Simulation summary

* beta-silicon carbide, beryllium atom occupying a silicon lattice site (Be_Si): DD-RSH-CAM closest beryllium–carbon distance, charge state 0 1.77 Å, off-centre displacement of the Be atom at charge 0 0.20 Å, closest beryllium–carbon distance, charge state -1 1.82 Å, off-centre displacement of the Be atom at charge -1 0.25 Å